PBE0-D3(BJ) run on gas-phase reaction SiH3(NHiPr) → SiH3 + NHiPr finished: interatomic distance from silicon to the nitrogen atom of the leaving ligand in the reactant = 1.714 Å, Wiberg-Mayer bond order to the leaving group (total) = 0.91, relaxed force constant of the bond that breaks = 410 N/m, Σq_Bader over the atoms of the leaving ligand, reactant state = -0.77 e, De (frozen fragment geometries) = 409 kJ mol⁻¹
PBE0-D3(BJ) run on the gas-phase reaction Si(NHMe)(OMe)3 → Si(OMe)3 + NHMe finished: interatomic distance from silicon to the nitrogen atom of the leaving ligand in the reactant = 1.693 Å, Wiberg-Mayer bond order to the leaving group (total) = 0.86, relaxed force constant of the bond that breaks = 463 N/m, Σq_Bader over the atoms of the leaving ligand, reactant state = -0.77 e, De (frozen fragment geometries) = 457 kJ mol⁻¹
PBE0-D3(BJ) run on gas-phase reaction SiMe2(NMe2)2 → SiMe2(NMe2) + NMe2 finished: interatomic distance from silicon to the nitrogen atom of the leaving ligand in the reactant = 1.725 Å, Wiberg-Mayer bond order to the leaving group (total) = 0.84, relaxed force constant of the bond that breaks = 393 N/m, Σq_Bader over the atoms of the leaving ligand, reactant state = -0.79 e, De (frozen fragment geometries) = 402 kJ mol⁻¹